Calculated properties

Compound & Space group & Case & Theory & Remark & Substitution energy [eV] \\
\hline
TiCoNiSi6 & P3m1, trigonal & substitutional Cu impurity at the Co site, site fraction 1/4 & PET-OMat-S (machine-learned potential) & - & 1.82 \\
Y2CoAgSb2 & R3m, rhombohedral & substitutional Pt impurity at the Ag site, site fraction 1/4 & DFT-PBE & doubtful: it includes the strain energy of another functional's geometry & -1.42 \\
Si5Ge4Sn & Imm2 & C substituting for Ge (next to 4 Ge), 1 in 20 & DFT-PBE & - & 2.11 \\
2H-molybdenum(IV) sulfide & - & substitutional Fe impurity at the Mo site, site fraction 1/8 & rVV10 & - & 2.73 \\
ilmenite-type MgSnO3 & R-3 & Ga substituting for Mg, 1 in 8 & PET-OMat-S+D3(BJ) (machine-learned potential) & - & 2.67 \\
211 MAX phase Zr2AlC & - & substitutional P impurity at the C site, site fraction 1/8 & DFT (LDA) & doubtful: it includes the strain energy of another functional's geometry & -0.08 \\
alpha-trisilicon tetranitride & - & substitutional C impurity at the N site (site 4 of 4), site fraction 1/16 & DFT-PBEsol & - & 4.15 \\
Ta2NbC3 & C2/m, monoclinic & substitutional W impurity at the Nb site, site fraction 1/5 & DFT-PBE & - & 1.66 \\
CuAu-I ordered In0.5Ga0.5As & P-4m2, tetragonal & substitutional Si impurity at the Ga site, site fraction 1/8 & DFT-PBEsol & doubtful & 1.19 \\
NiZnAl4 & I422, tetragonal & substitutional Mn impurity at the Ni site, site fraction 1/4 & DFT (LDA) & doubtful: it includes the strain energy of another functional's geometry & 1.02 \\
α-aluminum trifluoride & - & substitutional Ga impurity at the Al site, site fraction 1/8 & DFT-PBEsol & - & 3.91 \\
ordered CdSe0.625Te0.375 & Cm, monoclinic & substitutional S impurity at the Se site (site 1 of 5), site fraction 1/10 & DFT-PBEsol & - & -0.06 \\
Sc2Ge2Te5 & P-3m1, trigonal & substitutional I impurity at the Te site (next to 3 Sc), site fraction 1/20 & rev-vdW-DF2 & - & -0.32 \\
GeSi5N8 & Pm & O substituting for N (site 7 of 8), 1 in 16 & SevenNet-0 (machine-learned potential) & - & -1.07 \\
Ge2Si & P-1, triclinic & substitutional Sb impurity at the Ge site (site 3 of 4), site fraction 1/16 & LAK & doubtful: it includes the strain energy of another functional's geometry & 1.08 \\
HfTaNb2C4 & P4/mmm, tetragonal & substitutional Sn impurity at the Ta site, site fraction 1/4 & SCAN & doubtful: it includes the strain energy of another functional's geometry & 5.39 \\
AgP2 & P21/c & Ge substituting for P (5-fold site), 1 in 16 & PET-OMat-S (machine-learned potential) & - & 0.31 \\
K2TiWO6 & Amm2, orthorhombic & substitutional N impurity at the O site (next to 1 W), site fraction 1/18 & DFT-r2SCAN & doubtful: it includes the strain energy of another functional's geometry & 4.46 \\
Pd2In3 & P-3m1, trigonal & substitutional Sn impurity at the In site (11-fold site), site fraction 1/18 & DFT-PBE & - & 0.08 \\
AlBSb2 & R3m, rhombohedral & substitutional Zn impurity at the B site, site fraction 1/7 & SevenNet-0 (machine-learned potential) & - & -1.33 \\
Co3NiSi8 & Pmmm & Cu substituting for Co (site 1 of 2), 1 in 6 & SevenNet-l3i5 (machine-learned potential) & - & 2.38 \\
NbWSe4 & P-6m2 & Bi substituting for W, 1 in 4 & PBE+D3(BJ) & - & 3.94 \\
MgCNi3 & Pm-3m, cubic & substitutional P impurity at the C site, site fraction 1/8 & DFT-r2SCAN & doubtful: it includes the strain energy of another functional's geometry & -0.80 \\
LiPt2 & Fd-3m, cubic & substitutional Mg impurity at the Li site, site fraction 1/8 & MACE-MPA-0 (machine-learned potential) & - & -0.50 \\